Computed values

compound; space group; case; functional; remark; result
Ba-Ir compound BaIr2; No. 227; -; r²SCAN; -; "max. atomic moment 0.28 Bohr magnetons; J_s 0.10 T; magnitude of the spin polarization at the Fermi level 4 %; energy advantage of parallel spin alignment over the best alternative arrangement 6.4 meV per magnetic atom"
TaW; Imma; -; r²SCAN; -; "mass density 17.99 g/cc; crystal binding energy relative to isolated atoms 8.07 eV per atom; density of states at the Fermi level 0.675 per eV per atom"
PbZnO2 (lead zinc oxide); No. 63; -; Boltzmann equation in r2SCAN+rVV10; relaxed again to a b axis 7% shorter than its try's; average frequency-normalised phonon broadening at 300 K at the r2SCAN level 5.6 %
SnGe4Se5; Pnma; -; r2SCAN+rVV10; -; net spin moment 0.00 μB/atom
CoFeVO4; P41; -; r2SCAN+U; -; "spin-phonon shift Δω_s-ph at q = 0 38 cm^-1; min ω_opt(Γ) over both magnetic orders 123 cm^-1"
RbZnBrCl2; No. 62; gap: G0W0; the Bethe-Salpeter equation (on r2SCAN's bands, from G0W0's gap); -; theoretical energy of the lowest optically active exciton (with E_g from G0W0) 5.71 eV
PaAu2Sn; Fm-3m; (211) surface; PBEsol; -; electron work function 3.97 eV
MgBe3Se4; P-43m; temperature: 300; r2SCAN+rVV10; -; "highest principal lattice thermal conductivity (LTC) at 300 K from an r2SCAN phonon BTE calculation 29.16 W/m·K; isotropic average of the lattice thermal conductivity tensor at 300 K without isotopic disorder (phonon Boltzmann equation, r2SCAN meta-GGA) 33.36 W/m·K; four-phonon contribution to the total scattering rate of heat-carrying phonons at 300 K (BTE, r2SCAN) 7.0 %; phonon mean-free-path at a normalised accumulated thermal conductivity of 0.5 at 300 K (Peierls–Boltzmann equation, r²SCAN) 134.9 nm; phononic thermal conductivity κ_ph parallel to the crystallographic a axis at 300 K from the BTE at the r2SCAN level 29.16 W/m·K; lattice contribution to the thermal conductivity along b at 300 K (Boltzmann transport, r2SCAN meta-GGA) 29.16 W/m·K"